Simulation summary

Calculations on the product complex of the gas-phase ligand exchange RhF6 + SiH3N(CH3)2 → Rh(N(CH3)2)F5 + SiH3F (quartet spin state) with PW6B95-D3(BJ)//ωB97X-D3(BJ) (remark: not checked against measurements) yield an enthalpy change from the free reactants at 298 K of -364.1 kJ/mol.
Calculations on an O atom (bonded to 3 Ga; 3.07 Å from the defect) at an O vacancy (charge +2; the missing O was bonded to 3 Ga; nearest metals Ga at 1.9 Å, Ga at 1.9 Å, Ga at 2.0 Å, Ga at 3.5 Å and Ga at 3.6 Å) in amorphous In-Ga-O with In:Ga = 1:5 with LAK on r2SCAN geometries (remark: such values missed their lab check; a learned potential made the glass) yield a ¹⁷O C_Q of 5.80 MHz.
Calculations on the gas-phase dissociative ionization e⁻ + TaF4(NiPr2) → TaF4 + NiPr2⁺ (rearranged) + 2 e⁻ with r2SCAN-D4//ωB97X-D3(BJ) (remark: not checked against measurements) yield a thermodynamic threshold energy at 0 K of 8.39 eV.
With transition-state theory on RPBE, we obtain for a single Sb adatom on TiN(111), with a full layer of NH in the places of the next N (remark: the same calculation in r2SCAN+rVV10 missed its lab check on barriers; it may desorb before it hops; it has partly or wholly broken a bond of the surface; an idealized termination; the prefactor is assumed, and may be tenfold off) a surface-diffusion hop rate per path, lowest-barrier direction, 25 °C of 0.24 s⁻¹, a surface-diffusion hop rate per path, lowest-barrier direction, 100 °C of 150 s⁻¹, a surface-diffusion hop rate per path, lowest-barrier direction, 250 °C of 250000 s⁻¹ and a surface-diffusion hop rate per path, lowest-barrier direction, 400 °C of 1.6e+07 s⁻¹.
Calculations on the reaction MoOCl4(g) + 4/3 Al(CH3)3(g) → Mo(s) + 4/3 AlCl3(g) + CO(g) + 3/2 H2(g) + 3 CH3(g) with rev-vdW-DF2 (remark: this method missed its lab check, putting depositions too far uphill) yield a reaction energy (electronic) of 4.24 eV, a ΔG_rxn (200 °C, each gas at 1 bar) of 0.90 eV, a ΔG_rxn (300 °C, each gas at 1 bar) of 0.32 eV and a ΔG_rxn (400 °C, each gas at 1 bar) of -0.26 eV.
With harmonic transition-state theory on rev-vdW-DF2, we obtain for the reaction Al(iPr-amd)(C2H5)2* → Al(C2H5)2* + iPr-amd* on Al/Cu-terminated θ-CuAl2(101) (iPr-amd: N,N'-diisopropylacetamidinate) (remark: this method missed its lab check on barriers) a decadic logarithm of the forward rate coefficient in s⁻¹ at 200 °C of 11.7, a decadic logarithm of the forward rate coefficient in s⁻¹ at 300 °C of 12.0, a decadic logarithm of the forward rate coefficient in s⁻¹ at 400 °C of 12.1, a log10 of the reverse rate coefficient in s⁻¹ per surface site at 300 °C, for unit coverages of the reacting species of 9.0 and a log10 of the reaction probability per incident gas molecule at 300 °C of -0.2.
With PBEsol (partly with r2SCAN force constants) + T-matrix and Boltzmann transport, we obtain for Mg_i in corundum-type Ga2O3 (q = +2, defect density 1×10²⁰ cm⁻³, without phonon-carrier scattering) (remark: the same calculation in r2SCAN missed its lab check on dopants that give free carriers; the defect's scattering is probably a little low) a mean phonon-defect scattering rate τ⁻¹ at 1.5 THz from the force-constant perturbation VK alone of 4.9 ns⁻¹, a mean phonon-defect scattering rate τ⁻¹ at 2 THz from the force-constant perturbation VK alone of 17 ns⁻¹, a mean phonon-defect scattering rate τ⁻¹ at 3 THz from the force-constant perturbation VK alone of 150 ns⁻¹, a mean phonon-defect scattering rate τ⁻¹ at 4 THz from the force-constant perturbation VK alone of 130 ns⁻¹, a mean phonon-defect scattering rate τ⁻¹ at 6 THz from the force-constant perturbation VK alone of 130 ns⁻¹ and a mean phonon-defect scattering rate τ⁻¹ at 8 THz from the force-constant perturbation VK alone of 190 ns⁻¹.
Calculations on the H_i-H_i associate in wurtzite BeO [P63mc, No. 186] (charge 0, C3v symmetry, local vibrational mode: the 2nd highest of 3, mainly a rattling of the whole H2 molecule, 2-fold degenerate) with PBEsol at r2SCAN's lattice yield a wave number within the harmonic approximation of 1502 cm^-1.
With harmonic transition-state theory on r2SCAN+rVV10//rev-vdW-DF2, we obtain for the reaction MoH2Cp2* + H* → MoHCp2* + H2* on Mo/N-terminated β-Mo2N(001) (remark: the same calculation in rev-vdW-DF2 missed its lab check on barriers; an adsorbate's ring lies on the surface, and has nearly left its metal; only an estimate, as no saddle converged) a lg(kf/s⁻¹) at 200 °C, site-normalised, unit coverages of -13.7, a lg(kf/s⁻¹) at 300 °C, site-normalised, unit coverages of -9.0, a lg(kf/s⁻¹) at 400 °C, site-normalised, unit coverages of -5.7 and a log10 of the reverse rate coefficient in s⁻¹ per surface site at 300 °C, for unit coverages of the reacting species of -3.9.
Calculations on the gas-phase abstraction Pt(CH3)2(cod) + NH2 → Pt(CH2)(CH3)(cod) + NH3 (cod: 1,5-cyclooctadiene) with transition-state theory with Eckart tunneling on r2SCAN-D4//ωB97X-D3(BJ) (remark: not checked against measurements) yield a log₁₀ of the rate coefficient in cm³ molecule⁻¹ s⁻¹ at 100 °C in the high-pressure limit of -13.4, a log₁₀ of the rate coefficient in cm³ molecule⁻¹ s⁻¹ at 200 °C in the high-pressure limit of -13.4, a log₁₀ of the rate coefficient in cm³ molecule⁻¹ s⁻¹ at 300 °C in the high-pressure limit of -13.4 and a log₁₀ of the rate coefficient in cm³ molecule⁻¹ s⁻¹ at 400 °C in the high-pressure limit of -13.3.
Calculations on a C atom (in C2H6ClSi; bonded to 3 H and Si; one of 2 alike) of reacted SiMe2Cl2 (split into C2H6ClSi (on Si and Ti) and Cl (on Ti)) on clean C54 TiSi2(001) surface (at a coverage of 0.64/nm²) with r2SCAN ΔSCF on r2SCAN+rVV10 geometries (remark: its lab check passed, but had no case like this; the thin slab distorts; the surface is metastable, as it has a lower form; other products may be lower) yield a C 1s core-level binding energy (CLBE, Fermi-level reference, aligned to one measured peak) of 284.65 eV.
Calculations on zinc-blende-type Zn0.67Mg0.33O alloyed with Sc, with cation-site fractions of 4.17% Sc and 2.08% compensating vacancies (relaxed lattice parameters and positions (zero stress), one Zn29Mg16Sc2O48 SQS, no configurational averaging) with HSE06 on r2SCAN+rVV10 geometries (remark: not checked against measurements) yield a valence band offset relative to the wurtzite phase (anion-aligned) of 0.02 eV and a ΔEc relative to wurtzite (anion-aligned) of -0.16 eV.
Calculations on the reaction of SiH(CH3)3 with HBr to form SiHBr(CH3)2 and CH4 in the gas phase with ωB97X-D3(BJ) yield a ΔS‡ (298 K, 1 bar, singlet path, vs. separated reactants) of -138.5 J/(mol K) and a zero-point energy correction to the activation enthalpy from separated reactants (singlet pathway) of 8.5 kJ/mol.
With RPBE, we obtain for Ru substituting for Sc at the coincidence interface of Al3Sc(111) with Ta-terminated WC-type TaN(0001) (one solute atom per 0.87 nm², matched at 1:4 surface cells, rotated by 0°, TaN strained by -1.6% and -1.6%) (remark: the same calculation in r2SCAN missed its lab check; an idealized interface, with no sites tried inside the TaN; the conductor would break within itself first) a Rice-Wang change in cleavage work per impurity atom (negative when embrittling), impurity left on the Al3Sc side of the cleaved interface of -0.08 eV.
With r²SCAN, we obtain for an O atom (bonded to 2 In and 2 Zn; 2.86 Å from the defect) at an O vacancy with one H 3.6 Å away (charge -1; as H on metal; the missing O was bonded to 2 In and 1 Zn; the metals nearest to the vacant site are In at 1.6 Å, In at 2.1 Å, In at 2.2 Å, Zn at 2.6 Å and Zn at 3.1 Å) in amorphous oxide with a metal composition of In:Ga:Zn = 3:1:1 (remark: such values missed their lab check; a learned potential made the glass; it may ionize in a larger cell; metals trap two of the electrons, and in HSE06 such forms are almost never as stable as charge +1) a ¹⁷O C_Q of -2.41 MHz and an EFG tensor asymmetry of 0.62.
Calculations on the reaction Ni(Me-amd)2* → Ni(CH3NC(CH3)NCH2)(Me-amd)* + H* on Al/Ni-terminated NiAl(110) precovered with 21.9 Ni per nm² (1.64 nm² cell, Me-amd: N,N'-dimethylacetamidinate) with RPBE//rev-vdW-DF2 (remark: the surface itself rearranges; may include the slab's own magnetism; the program warned about an electronic state) yield a reaction barrier measured from the adsorbed reactant of 0.83 eV.